CrGeSbO6 (P42nm) by r2SCAN+U => bulk modulus B0 233 GPa
TaRu2 (I4/mmm) by r2SCAN+rVV10 => formation energy from the elements -0.08 eV/atom
Ti3Ni2Zn3 (P-62m) by DFT-r2SCAN => bulk modulus B0 137 GPa
Zn3InAlO6 (R3m) by phonons at Γ and the response to a field (r2SCAN) => static dielectric constant used in AMSET 9.5, effective polar optical phonon energy 67 meV